formula & system & functional & remark & quadrupole coupling C_Q of ⁷¹Ga [MHz] \\
\hline
am-InGaZnO₄ & Ga atom (bonded to 4 O; 2.26 Å from the defect) at interstitial H (charge -1; as a hydroxyl; nearest metals Ga at 2.3 Å, Ga at 2.4 Å, Zn at 2.4 Å, In at 2.6 Å and Zn at 2.7 Å) & HSE06 on r2SCAN geometries & such values missed their lab check; a learned potential made the glass; it may ionize in a larger cell; metals trap two of the electrons, and in HSE06 such forms are almost never as stable as charge +1; includes a lasting rearrangement of the glass & -11.0 \\